DFT (r2SCAN) gives Ca2PdAu (P4/mmm) a mean density of states in a window of roughly ±0.4 eV centred on E_F of 0.438 states/eV per atom.

MS2 predicts that a P-on-O substitution (3-fold site) in monoclinic LiH₃O₂ (C2/m) (1 of 16 replaced) has a theoretical widest gap in the density of states around E_F of 2.465 eV and a theoretical electronic gap between occupied and empty levels of 1.249 eV.

HISS gives a neutral Si vacancy (next to 3 Co and 6 V) in VCoSi (P-62m) (27-atom cell) a mean density of states in a window of roughly ±0.4 eV centred on E_F of 0.159 states/eV per atom, a spin polarisation in the vicinity of the Fermi level of 35.00 %, a net spin magnetic moment per cell of 26.01 μB and a maximum site-projected spin moment of 1.729 μB.

HSE06+D3(BJ) gives monoclinic Bi₁₂S₂₃I (Cm) a theoretical widest gap in the density of states around E_F of 1.254 eV, a theoretical electronic gap between occupied and empty levels of 1.254 eV and a maximum site-projected spin moment of 0.528 μB.